With DFT (r2SCAN), we obtain for TaTiTbN4 (P21/c) a volume per atom of 11.6 Å³ per atom.
Calculations on SnCu3O5 (P212121) with r²SCAN+U yield a volume per atom of 11.0 Å³ per atom.
With r²SCAN+rVV10, we obtain for Zr2CO6 (P-1) a volume per atom of 12.4 Å³ per atom.
With r²SCAN+U, we obtain for TiGeO4 (Cmmm) a volume per atom of 9.9 Å³ per atom.
With DFT (r2SCAN), we obtain for Ni11Ir (P-3m1) a volume per atom of 10.9 Å³ per atom.
Calculations on CrMnAsF (Pmmn) with r²SCAN+rVV10 yield a volume per atom of 14.4 Å³ per atom.
Calculations on Cr3CaCs4I12 (Im-3) with r²SCAN+rVV10 yield a volume per atom of 39.4 Å³ per atom.
Calculations on Mn5Sc2 (P1) with DFT (r2SCAN) yield a volume per atom of 16.9 Å³ per atom.